Computed values

Task: estimate the PBE0-D3(BJ) result for gaseous [AlH3]2.
Answer: shortest Al-H distance (centre to ligand) 1.576 Å, longest Al-H distance (centre to ligand) 1.740 Å, intrinsic atomic orbital charge on the central Al 0.63 e, Bader charge on the central Al 2.25 e and distance between the two central atoms 2.598 Å

Task: estimate the PBE0-D3(BJ) result for gaseous [AlH2(vinyl)]2.
Answer: shortest Al-H distance (centre to ligand) 1.579 Å, longest Al-H distance (centre to ligand) 1.742 Å, Al-C distance (centre to ligand) 1.935 Å, intrinsic atomic orbital charge on the central Al 0.76 e, Bader charge on the central Al 2.28 e and distance between the two central atoms 2.605 Å

Q: What does ωB97X-D3(BJ) give for gaseous AlH3(PH3)⁺ (doublet, cation of: trihydrido(phosphine)aluminium)?
A: The shortest Al-H distance (center to ligand) is 1.549 Å, the longest Al-H distance (center to ligand) is 1.666 Å, the Al-P distance is 2.418 Å, the smallest H-Al-H angle is 48 degrees, the largest H-Al-H angle is 133 degrees and the smallest H-Al-P angle is 102 degrees.